According to r2SCAN, nickel iridium antimonide (Ni3IrSb8) [P2/m, no. 10] has a formation energy of -0.24 eV/atom.

At the r2SCAN level, sodium mercury arsenide (NaHgAs) [P4/nmm, no. 129] shows a volume of 23.9 Å³/atom.

According to optB86b-vdW, bismuth titanium oxide (Bi2TiO5) [P4mm, no. 99] has a formation energy of -1.93 eV/atom.

According to r2SCAN, yttrium silver oxide (YAg2O4) [C2/c, no. 15] has a shear modulus of 54 GPa and a Young's modulus of 146 GPa.

At the r2SCAN level, lanthanum platinum oxide (La2PtO5) [C2/m, no. 12] shows a volume of 15.4 Å³/atom.

According to r2SCAN, calcium ruthenium nitride (Ca5Ru2N6) [C2/c, no. 15] has a density of 4.10 g/cm³, an energy above competing phases of 70 meV/atom, a cohesive energy of 4.70 eV/atom and a states at Fermi level of 0.37 per eV per atom.

According to r2SCAN, barium chromium ruthenium hydride (BaCrRuH6) [Cc, no. 9] has a density of 4.79 g/cm³ and a cohesive energy of 3.19 eV/atom.

According to G0W0 with spin-orbit coupling, γ-diindium triselenide has a calculated band gap of 2.24 eV. Experimentally, In2Se3 (P61) has a band gap of 1.81 eV (γ).